{"formula": "rhombohedral AlAu", "sg": "R-3m", "xc": "SCAN", "electronic density of states near the Fermi level (within about 0.2 eV) [states/eV per atom]": 0.325, "mean carrier speed at the Fermi energy [10⁵ m/s]": 11.20}
{"formula": "tetragonal CuCoHf2", "sg": "P4/mmm", "xc": "DFT-PBE", "electronic density of states near the Fermi level (within about 0.2 eV) [states/eV per atom]": 0.826, "mean carrier speed at the Fermi energy [10⁵ m/s]": 3.835}
{"formula": "tetragonal Ni5Pt2Fe", "sg": "P4/mmm", "case": "(001) in-plane biaxial strain of +1.5%, no out-of-plane cell relaxation", "xc": "DFT (LDA)", "electronic density of states near the Fermi level (within about 0.2 eV) [states/eV per atom]": 1.350, "spin polarisation in the vicinity of the Fermi level [%]": -55.90, "maximum atom-resolved spin moment [Bohr magnetons]": 2.928}
{"formula": "CaCoO2", "sg": "P4/mmm", "xc": "DFT-PBE", "electronic density of states near the Fermi level (within about 0.2 eV) [states/eV per atom]": 0.754, "mean carrier speed at the Fermi energy [10⁵ m/s]": 2.754, "spin polarisation in the vicinity of the Fermi level [%]": -75.02, "maximum atom-resolved spin moment [Bohr magnetons]": 1.761}
{"formula": "cubic CuCdPdSr", "sg": "F-43m", "xc": "DFT-PBEsol", "electronic density of states near the Fermi level (within about 0.2 eV) [states/eV per atom]": 0.381, "mean carrier speed at the Fermi energy [10⁵ m/s]": 8.494}
{"formula": "B2 CoAl", "sg": "Pm-3m", "xc": "WC", "electronic density of states near the Fermi level (within about 0.2 eV) [states/eV per atom]": 0.446, "mean carrier speed at the Fermi energy [10⁵ m/s]": 3.136}
{"formula": "cubic BiTl", "sg": "Pm-3m", "xc": "DFT (LDA)", "electronic density of states near the Fermi level (within about 0.2 eV) [states/eV per atom]": 0.596}
{"formula": "trigonal CuCo5", "sg": "P-3m1", "case": "-0.8% equibiaxial strain in (0001)", "xc": "DFT-PBE", "electronic density of states near the Fermi level (within about 0.2 eV) [states/eV per atom]": 1.048, "spin polarisation in the vicinity of the Fermi level [%]": -69.77, "maximum atom-resolved spin moment [Bohr magnetons]": 1.648, "E_strain [meV/atom]": 1.939, "avg. in-plane stress (+ = tension) [GPa]": -3.620}